Task: estimate the r2SCAN + SOC result for free holes in trigonal ordered ZnSe0.2S0.8 (P3m1, no. 156).
Answer: Seebeck coefficient at 300 K (doping 1e+18 per cm³) 384 μV/K, Seebeck coefficient at 300 K (doping 1e+19 per cm³) 192 μV/K, Seebeck coefficient at 300 K (doping 1e+20 per cm³) 79 μV/K and Seebeck coefficient at 300 K (doping 1e+21 per cm³) 26 μV/K

Task: estimate the r2SCAN + SOC result for electrons in KTlO (C2/m).
Answer: Seebeck coefficient at 300 K (doping 1e+18 per cm³) -445 μV/K, Seebeck coefficient at 300 K (doping 1e+19 per cm³) -252 μV/K, Seebeck coefficient at 300 K (doping 1e+20 per cm³) -92 μV/K and Seebeck coefficient at 300 K (doping 1e+21 per cm³) -20 μV/K

Q: What does HSE06 + SOC give for free holes in pyrite-type zinc disulfide?
A: The Seebeck coefficient at 300 K (doping 1e+18 per cm³) is 551 μV/K, the Seebeck coefficient at 300 K (doping 1e+19 per cm³) is 354 μV/K, the Seebeck coefficient at 300 K (doping 1e+20 per cm³) is 168 μV/K and the Seebeck coefficient at 300 K (doping 1e+21 per cm³) is 45 μV/K.

Q: What does HSE06 + SOC give for holes in Nb2Rh2InSb (I-42d)?
A: The Seebeck coefficient at 300 K (doping 1e+18 per cm³) is 398 μV/K, the Seebeck coefficient at 300 K (doping 1e+19 per cm³) is 215 μV/K, the Seebeck coefficient at 300 K (doping 1e+20 per cm³) is 97 μV/K and the Seebeck coefficient at 300 K (doping 1e+21 per cm³) is 32 μV/K.